At the optB88-vdW//rev-vdW-DF2 level, H2 adsorbed on Mo(321) with a precoverage of 2.7 CH2CHCH2 nm⁻² (periodic surface cell of 1.11 square nanometres) (remark: the same calculation in rev-vdW-DF2 missed its lab check on clean surfaces; it may split as it lands) shows a ΔE_ads relative to the clean surface (positive = weaker adsorption) of 0.14 eV.